Computed values

## RhPtP in F-43m, (111) slab
RPBE results
ΔE_H (RPBE): 0.00 eV
ΔE_S (RPBE): 0.18 eV
RPBE adsorption energy difference E_ads(H) − E_ads(S): -0.19 eV

## Pd19Tl5 in Pmm2
RPBE results
ΔE_H (RPBE): -0.42 eV

## Mo3Se3I in R-3, (10-11) slab
RPBE results
ΔE_H (RPBE): 0.44 eV
E_ads of OH (RPBE): 0.34 eV
ΔE_H* − ΔE_OH* from RPBE: 0.10 eV

## Zr33PdAu11C30 in P-3, (0001) slab, slab: large
RPBE results
ΔE_H (RPBE): 0.00 eV
E_ads of OH (RPBE): 1.07 eV
ΔE_H* − ΔE_OH* from RPBE: -1.06 eV

## Na4Pt4Cu3Ag in C2/m, (001) slab
RPBE results
ΔE_H (RPBE): -0.35 eV
E_ads of OH (RPBE): -0.12 eV
ΔE_H* − ΔE_OH* from RPBE: -0.23 eV

## Zr2SiAs3 in P-4m2, (001) surface, slab: large
RPBE results
ΔE_H (RPBE): -0.28 eV
E_ads of OH (RPBE): 0.29 eV
ΔE_H* − ΔE_OH* from RPBE: -0.56 eV

## Pd12Cu3Sn4 in P6_3/m, (0001) slab, slab: large
RPBE results
ΔE_H (RPBE): -0.33 eV
ΔE_S (RPBE): -1.05 eV
RPBE adsorption energy difference E_ads(H) − E_ads(S): 0.72 eV

## Pd8GeTe in P-4, (001) slab
RPBE results
ΔE_H (RPBE): -0.34 eV

## Sc6Mg6ReAu11Sn12 in Pm, (100) slab
RPBE results
ΔE_H (RPBE): -0.60 eV
ΔE_S (RPBE): -1.78 eV
RPBE adsorption energy difference E_ads(H) − E_ads(S): 1.18 eV

## Ba2LaReO6 in C2/m, (011) slab
RPBE results
remark: relaxed again into space group P-1
ΔE_H (RPBE): -0.44 eV

## Tc3Co in R-3m, (0001) slab
RPBE results
ΔE_H (RPBE): -0.75 eV
E_ads of NH (RPBE): -0.63 eV
ΔE_H* − ΔE_NH* from RPBE: -0.12 eV

## Mg2PN3 in Cc, (010) surface
RPBE results
ΔE_H (RPBE): -0.22 eV

## Lu4BiSb3 in Pm-3m, (100) slab, slab: large
RPBE results
ΔE_H (RPBE): 0.83 eV
E_ads of CO (RPBE): -0.53 eV
ΔE_H* − ΔE_CO* from RPBE: 1.35 eV

## Rh2SiSb in P2_1/m, (001) slab, slab: large
RPBE results
ΔE_H (RPBE): -0.02 eV

## MgPd4 in P213
RPBE results
ΔE_H (RPBE): -0.46 eV

## Zr9In4C6 in R-3m, (0001) slab, slab: large
RPBE results
ΔE_H (RPBE): 0.39 eV
ΔE_O (RPBE): 0.44 eV
RPBE adsorption energy difference E_ads(H) − E_ads(O): -0.04 eV

## Zn8FeGa3O9N3 in P1, (010) slab
RPBE results
ΔE_H (RPBE): 0.05 eV

## CoCuIn2Sn4 in C2/m, (010) slab, slab: large
RPBE results
ΔE_H (RPBE): 0.35 eV

## titanium disilicide in I4/mmm, (110) slab
RPBE results
ΔE_H (RPBE): -0.12 eV

## Ir5Pt2 in R-3m, (0001) slab
RPBE results
ΔE_H (RPBE): -0.21 eV

## V2RuOs2Te in I4/mmm, (001) slab, slab: large
RPBE results
ΔE_H (RPBE): 0.29 eV
E_ads of OOH (RPBE): 4.72 eV
ΔE_H* − ΔE_OOH* from RPBE: -4.43 eV

## molybdenum hemicarbide in Pbcn, (111) slab
RPBE results
ΔE_H (RPBE): -0.81 eV

## CaCoPt4AuSn in P4/mmm, (112) slab
RPBE results
ΔE_H (RPBE): -0.32 eV
E_ads of OH (RPBE): -0.02 eV
ΔE_H* − ΔE_OH* from RPBE: -0.30 eV

## ScCo8Ru8InAl14 in P-4m2, (001) surface
RPBE results
ΔE_H (RPBE): -0.64 eV

## TaMnAl6 in P4/mmm, (112) slab, slab: large
RPBE results
ΔE_H (RPBE): -0.39 eV

## Nd2Ni2Sn in Immm, (001) slab
RPBE results
ΔE_H (RPBE): -0.32 eV
ΔE_N (RPBE): -0.91 eV
RPBE adsorption energy difference E_ads(H) − E_ads(N): 0.60 eV

## NiSn in P63/mmc, (10-10) surface
RPBE results
ΔE_H (RPBE): -0.36 eV
E_ads of CO (RPBE): -1.10 eV
ΔE_H* − ΔE_CO* from RPBE: 0.74 eV

## FeTiN2 in P4/nmm, (001) slab, slab: large
RPBE results
remark: relaxed again into space group P2_1/m
ΔE_H (RPBE): -0.42 eV
E_ads of OH (RPBE): 0.18 eV
ΔE_H* − ΔE_OH* from RPBE: -0.60 eV

## pyrite-type rhodium(IV) oxide, (111) slab, slab: large
RPBE results
ΔE_H (RPBE): -1.44 eV

## Cu2RhGeSe4 in I-42m, (001) slab
RPBE results
ΔE_H (RPBE): 0.02 eV

## Mg2Rh3Sb2 in R3m, (11-20) slab
RPBE results
ΔE_H (RPBE): -0.45 eV

## Ba7Cu2Bi in Cmc21, (110) surface
RPBE results
remark: relaxed again to a volume 10% larger than its try's
ΔE_H (RPBE): -0.50 eV
E_ads of NH (RPBE): -0.67 eV
ΔE_H* − ΔE_NH* from RPBE: 0.17 eV